{"formula": "BiCsEu", "sg": "P4/nmm", "xc": "r²SCAN+rVV10", "ab-plane effective electron mass [m_e]": 0.36, "electron effective mass along [001] [m_e]": 0.48}
{"formula": "ordered ZnSnAs1.5P0.5", "sg": "C2", "xc": "r²SCAN+rVV10", "occupied As 4s band centre relative to the VBM [eV]": -10.93, "As 4p PDOS per atom integrated over occupied states": 4.0, "occupied As 4p band centre relative to the VBM [eV]": -2.88, "P 3p PDOS per atom integrated over occupied states": 4.1, "occupied P 3p band centre relative to the VBM [eV]": -3.19}
{"formula": "AlTe2Tl", "sg": "C2/m", "xc": "r²SCAN+rVV10 shifted to the HSE06 gap", "computed absorption onset energy minus bandgap [eV]": 0.76, "direct absorption onset at α = 10 μm⁻¹ [eV]": 2.46, "direct optical absorption coefficient α at λ = 589 nm [per μm]": 1.3, "limiting efficiency of a 0.5-micrometre-thick solar cell based on the direct absorption spectrum [%]": 17.1}
{"formula": "Ba2O4Sb", "sg": "I4/mmm", "xc": "r2SCAN", "ħω_p [eV]": 2.99, "root-mean-square Fermi velocity [×10⁵ m/s]": 7.98, "figure of merit ρ0λ [×10⁻¹⁶ Ω m²]": 43.7, "plasma frequency along the direction where it is lowest [eV]": 0.20, "largest principal plasma frequency [eV]": 3.66, "electrical resistivity times electron mean free path (ρ·λ) for transport along the best axis [×10⁻¹⁶ Ω m²]": 29.2}
{"formula": "ordered Cs0.5K1.5UTe3", "sg": "C2/m", "xc": "HSE06", "computed smallest direct gap [eV]": 1.90}
{"formula": "HfNiAl3", "sg": "Pnma", "xc": "r2SCAN", "average Bader volume of Hf [Å3]": 17.0, "average Bader volume of Ni [Å3]": 27.6, "average Bader volume of Al [Å3]": 11.1}
{"formula": "CaCu4Y3", "sg": "R-3m", "xc": "r2SCAN", "L*": 68, "a* coordinate in CIELAB color space": 4, "b* (CIELAB color)": 9, "chroma C*": 9}
{"formula": "ordered Hg0.5Cd0.5Cl", "sg": "R-3m", "xc": "r²SCAN+rVV10", "density-of-states mass of conduction electrons [m_e]": 0.35, "effective conduction band density of states (300 K) [cm^-3]": 5.2e+18, "gap to the next-higher conduction band [eV]": 2.55, "effective mass (holes) [m_e]": 0.93, "hole DOS effective mass [m_e]": 3.4, "Nv at 300 K [cm^-3]": 1.6e+20}